Task: estimate the r²SCAN result for LiCdInS2 in R3m (species: Li).
Answer: energy released on reaction with solid lithium 1.52 eV per Li atom and first-stage gravimetric Li uptake capacity 2.3 %